cyclo[C(CHCH)CCHCHCHCH](ads) on Mo(321); rev-vdW-DF2; shortest interfacial C–Mo bond, adsorbate C to surface Mo: 2.18 Å; shortest interfacial H–Mo bond, adsorbate H to surface Mo: 2.00 Å; intra-adsorbate C–H bond length: 1.16 Å; length of the longest C-C bond within the adsorbed species: 1.50 Å